Q: What does r²SCAN give for GaSb (F-43m) with a substitutional sulfur concentration of 1.1×10²¹ cm⁻³ (6.25% of the antimony sublattice) (neutral dopants in a periodic supercell, undoped r2SCAN+rVV10 lattice parameters) (remark: not checked against measurements)?
A: The difference in Fermi level depth in the conduction band (with SOC minus without, undoped host, rigid bands, equal electron count) is -0.006 eV.